Formula	Symmetry	Case	Theory	Quadrupole coupling eQVzz/h of ⁶⁷Zn [MHz]	Net spin on the atom (in its Voronoi cell) [electrons]
wurtzite ZnO	P63mc	Re on Zn's site, charge +2, spin 3/2, about Cs symmetry, nucleus: Zn with 4 O at 1.96 to 2.07 Å, 3.47 Å from the atom with the most spin, mean of 2 alike	DD-PBE0 on HSE06 geometries	11.7	0.007